Computed values

| compound | symmetry | functional | remark | result |
|---|---|---|---|---|
| Y4PtSeS2 | P2/m | r2SCAN | metallic, and in good metals electrons carry most of the heat | bulk modulus divided by modulus of rigidity 1.84; v_l 4.68 km/s; transverse sound velocity 2.63 km/s; Debye-averaged speed of sound 2.93 km/s; Debye temperature 307 K; κ_ph,min 0.69 W/(m K) |
| tetragonal Mg2 Mn1 O4 Zn1 | I-42m | r2SCAN+U | - | Néel point 4.4 K; mean-field ordering temperature 10 K; paramagnetic Curie–Weiss temperature -17 K; magnon bandwidth W 1.2 meV; maximum magnon velocity 0.57 km/s; lowest spin-wave speed c_min 0.11 km/s |
| TiCu | P4mm | r2SCAN | - | Cu–Cu nearest-neighbor distance 2.51 Å; d_NN(Ti–Cu) 2.60 Å |
| rhombohedral LaCuO3 | - | r2SCAN | - | hole effective mass in the ab plane 0.58 m0; effective hole mass along the crystallographic c axis 0.68 m0 |
| orthorhombic C6H8BKN4 | Cmc21 | r2SCAN+rVV10 | - | per-atom electron population of the occupied K(3p) states 6.0; occupied K 3p band centre relative to the VBM -11.56 eV; per-atom electron population of the occupied B(2p) states 2.1; occupied B 2p band centre relative to the VBM -2.92 eV; per-atom electron population of the occupied C(2p) states 2.9; occupied C 2p band centre relative to the VBM -3.93 eV |
| MnRuRhSi | F-43m | r2SCAN | - | unscreened Drude ħω_p 3.08 eV; energy of the lowest plasmon mode 19.92 eV; α_s (opaque sample) 48 %; luminous transmittance T_lum for a 10 nm thin film 24 %; interband ε_2 averaged over 800–2500 nm 25 |
| orthorhombic Ca3 H2 Pb1 | Cmcm | r2SCAN | - | calculated energy gap 0.37 eV |
| orthorhombic Be2 O7 Ra1 Si2 | Pmn21 | r2SCAN | - | formation enthalpy -3.14 eV atom⁻¹ |